Simulation summary

When the reaction AlCl* + 2 F* → Al vacancy + AlF2Cl(g) at a top Al atom (originally bonded to 5 F) on α-AlF3(01-12) at its fivefold site (1.92 nm² cell) is calculated with rev-vdW-DF2//r2SCAN+rVV10 (remark: not checked against measurements; a state may be metastable), the desorption energy of the etch product is 4.03 eV.

When the reaction Al(CH3CN)2* + 3 F* → Al vacancy + AlF3(CH3CN)2(g) at a top Al atom (originally bonded to 3 O and 3 F) on fluorinated α-Al2O3(0001) with 15.3×10¹⁴ F/cm² (1.37 nm² cell) is calculated with r2SCAN+rVV10 (remark: not checked against measurements; a state may be metastable), the desorption energy of the etch product is 3.08 eV.

We ran r2SCAN+rVV10 on the reaction Zr(OCH3)3* + F* → Zr vacancy + ZrF(OCH3)3(g) at a top Zr atom (originally bonded to 6 F) on β-ZrF4(100) (1.54 nm² cell) (remark: not checked against measurements; a state may be metastable) and found that its desorption energy of the etch product is 4.10 eV.

When the reaction HfCl3* + F* → Hf vacancy + HfFCl3(g) at a top Hf atom (originally bonded to 5 F and 1 O) on amorphous HfO2 with 6.7 F per nm² (1.19 nm² cell) is calculated with r2SCAN+rVV10 (remark: not checked against measurements; a state may be metastable; one patch of a glass that a learned potential made; the surface is metastable, as it has a lower form), the desorption energy of the etch product is 4.11 eV.

We ran HSE06-D3(BJ)//r2SCAN+rVV10 on the reaction Ga(THF)* + 3 F* → Ga vacancy + GaF3(THF)(g) at a top Ga atom (originally bonded to 3 F and 2 O) on fluorinated β-Ga2O3(010), with 11.6 F per nm² (1.37 nm² cell) (remark: not checked against measurements; the surface is metastable, as it has a lower form) and found that its desorption energy of the etch product is 4.70 eV.

We ran RPBE//r2SCAN+rVV10 on the reaction Hf(TMEDA)* + 4 F* → Hf vacancy + HfF4(TMEDA)(g) (TMEDA = tetramethylethylenediamine) at a top Hf atom (originally bonded to 6 F) on HfF4(100) slab (1.52 nm² cell) (remark: not checked against measurements) and found that its desorption energy of the etch product is -1.06 eV.

We ran ωB97M-V//r2SCAN+rVV10 on the reaction Mg(CO)* + 2 Cl* → Mg vacancy + MgCl2(CO)(g) at a top Mg atom (originally bonded to 5 Cl) on MgCl2(10-14) (1.56 nm² cell) (remark: not checked against measurements) and found that its desorption energy of the etch product is 3.39 eV.

We ran HSE06-D3(BJ)//r2SCAN+rVV10 on the reaction Zn(CO)2* + 2 Cl* → Zn vacancy + ZnCl2(CO)2(g) at a top Zn atom (originally bonded to 4 Cl) on (100)-oriented δ-ZnCl2 surface (1.82 nm² cell) (remark: not checked against measurements; a state may be metastable) and found that its desorption energy of the etch product is 2.01 eV.

When the reaction Y(CH3)* + 2 F* → Y vacancy + YF2(CH3)(g) at a top Y atom (originally bonded to 8 F) on YF3(010) (1.66 nm² cell) is calculated with HSE06-D3(BJ)//r2SCAN+rVV10 (remark: not checked against measurements), the desorption energy of the etch product is 5.79 eV.

When the reaction InI2* + F* → In vacancy + InFI2(g) at a top In atom (originally bonded to 6 F) on InF3(01-12) slab (1.17 nm² cell) is calculated with r2SCAN+rVV10 (remark: not checked against measurements; a state may be metastable), the desorption energy of the etch product is 3.65 eV.

We ran RPBE//r2SCAN+rVV10 on the reaction Ga(hfac)2* + F* → Ga vacancy + GaF(hfac)2(g) at a top Ga atom (originally bonded to 5 F) on GaF3 in the amorphous phase (1.39 nm² cell) (remark: not checked against measurements; crowded by its periodic images; one site of one small amorphous model) and found that its desorption energy of the etch product is -0.21 eV.

When the reaction Zr(hfac)3* + F* → Zr vacancy + ZrF(hfac)3(g) at a top Zr atom (originally bonded to already come out onto the surface, 6.4 Å from its site, and has 6 F) on ZrO2(-111) (monoclinic, fluorinated surface, 18.0 F/nm²) (in a rebuilt form of the surface, 1.33 nm² cell) is calculated with rev-vdW-DF2//r2SCAN+rVV10 (remark: not checked against measurements; crowded by its periodic images; the surface has many rebuilt forms, and lower ones may exist; the surface is metastable, as it has a lower form), the desorption energy of the etch product is 2.36 eV.